Calculated properties

B3LYP-D4/C-PCM with no outer waters run on [Au(CH4N2S)(H2O)]⁺(aq), linear, singlet, ligand bound by 1 S; ligand, in any protonation state: thiourea finished: bond length from Au to the ligand's S = 2.279 Å, bond length from Au to water = 2.132 Å
optB88-vdW//rev-vdW-DF2 run on MoCp2 adsorbed on Si-terminated Mo3Si(110) (remark: the same calculation in rev-vdW-DF2 missed its lab check) finished: formation energy (against Mo(s), CH4(g) and H2(g)) = 10.53 eV
r2SCAN run on a-InGaZnO4 (low density, 5.53 g/cc), O atom (bonded to 1 In, 1 Ga and 1 Zn; 3.38 Å from the defect) at interstitial H (charge +1; as a hydroxyl; nearest metals Ga at 2.3 Å, Zn at 2.6 Å, Zn at 2.7 Å, Ga at 2.9 Å and In at 3.1 Å) (remark: such values missed their lab check; a learned potential made the glass) finished: quadrupole coupling C_Q of ¹⁷O = 4.49 MHz, field-gradient asymmetry η = 0.58
r2SCAN ΔSCF on r2SCAN+rVV10 geometries run on O(2×1)/Mo(110) with threefold-hollow adsorption at θ_O = 0.5, F atom (bonded to 3 Mo of the surface) of the adsorbed product of the step WF6 → WF5* + F*, 0.89 nm⁻² coverage (remark: its lab check passed, but had no case like this; the product may have lower forms) finished: core-level F 1s binding energy (from the Fermi level, calibrated to one measured line) = 684.35 eV
r2SCAN+rVV10 run on a free-standing (010) film of 6 cation layers cut from polar orthorhombic (Pca21) HfO2, polar axis c, with 1 × (O added as a peroxide) on each face per 26 Å² cell (remark: not checked against measurements) finished: effective coordination number in cation layer 1 (counted from the surface, mean of both faces) = 6.0, effective coordination number in cation layer 2 (counted from the surface, mean of both faces) = 6.2, effective coordination number in cation layer 3 (counted from the surface, mean of both faces) = 6.8
B2GP-PLYP-D3(BJ)//ωB97X-D3(BJ) run on unimolecular decomposition of HfF(OH)3(g) to Hf(OH)3(g) and F(g) (remark: not checked against measurements) finished: bond dissociation energy at 0 K = 6.92 eV
r2SCAN-D4//ωB97X-D3(BJ) run on protonolysis reaction TaF5 + (CH3)3CNH2 → Ta((CH3)3CNH)F4 + HF in the gas phase (remark: the same calculation in ωB97M-V missed its lab check on transition metals' reaction enthalpies) finished: reaction enthalpy at 298 K = 59.5 kJ/mol
r2SCAN run on baddeleyite (ZrO2), Al atom occupying a Zr lattice site, charge -1, atom: Zr with 7 O at 2.06 to 2.31 Å, 3.6 Å from the defect finished: Bader charge of Zr (ground state) = 2.65 e, change in the Bader charge of Zr (from the perfect crystal) = -0.01 e
PBEsol run on anatase TiO2 with 1 Mg for Ti and 2 F for O in 8 formula units, lowest arrangement found, stress-free, space group Cm (remark: not checked against measurements) finished: lowest zone-center optical phonon (24-atom cell, no LO-TO splitting) = 60 cm-1, highest zone-center optical phonon (24-atom cell, no LO-TO splitting) = 864 cm-1
r2SCAN run on NbAs [I41md], free-standing 0.96 nm diameter [110] nanowire, 20 atoms per repeat, as Nb10As10 (remark: partly reconstructed from the ideal cut) finished: density of states at the Fermi level = 0.496 states/(eV atom)
LAK on r2SCAN geometries run on amorphous mixed oxide of indium, gallium and zinc in the atomic proportions 1:2:1, Ga atom (bonded to 5 O; 3.86 Å from the defect) at an O vacancy holding two H (charge 0; as two H on metals; the missing O was bonded to 1 In, 2 Ga and 1 Zn; nearest metals Zn at 1.9 Å, Ga at 2.0 Å, In at 2.2 Å, Ga at 3.0 Å and Ga at 3.2 Å) (remark: such values missed their lab check; a learned potential made the glass; includes a lasting rearrangement of the glass) finished: quadrupole coupling C_Q of ⁷¹Ga = 13.2 MHz
r2SCAN + Boltzmann transport with a constant mean free path run on Zr3Pd4 [#148], cell and coordinates from the r²SCAN meta-GGA (remark: this method missed its lab check) finished: apparent carrier density from the size of the mean Hall coefficient at 295 K = 1.49 ×10²² cm⁻³, Hall mobility at 295 K per nm of mean free path = 1.97 cm²/(V s)
ωB97M-V//ωB97X-D3(BJ) run on gas-phase dissociative electron attachment e⁻ + (CF3)2C=CH2 → CF3CCH2⁻ + CF3, parent molecule: hexafluoroisobutene (remark: not checked against measurements) finished: thermochemical threshold energy at 0 K = 2.65 eV
rev-vdW-DF2 run on Si-terminated C49-TiSi2(021) slab (cell edges a < c < b) with adsorbed SiI3CH3 (remark: this method missed its lab check) finished: adsorption energy (negative if bound) = -0.59 eV, formation energy (against CH4(g), SiH4(g), HI(g) and H2(g)) = -2.55 eV
r2SCAN run on Sb-doped 4H-SiC (P6₃mc, 3.0×10²¹ cm⁻³, 6.25% of Si sites substituted), ordered neutral k-site dopants, 4 C neighbors, undoped-host lattice (r2SCAN), site sym. 3m, w/o SOC (remark: the same calculation in HSE06 missed its lab check; another form is close in energy, and other methods may prefer it) finished: calculated change in the band gap on doping (between the host-like band edges) = -0.111 eV
r2SCAN run on wurtzite GaN with 33.3% In on the cation sublattice, (0001) film, biaxial strain ε = +3%, one Ga32In16N48 quasirandom cell, no domain walls (remark: not checked against measurements) finished: elastic constant C11 = 258 GPa, elastic constant C12 = 86 GPa, elastic constant C13 = 86 GPa, elastic constant C33 = 269 GPa, elastic constant C44 = 82 GPa